GaPtLaSi (No. 63) by optB88-vdW → DOS within ~0.2 eV of EF 0.431 states/eV per atom